Computed values

(10-12)-oriented hexagonal Li2Ac3Rh7 surface (#194) / DFT-r2SCAN / surface formation energy 1.30 J/m^2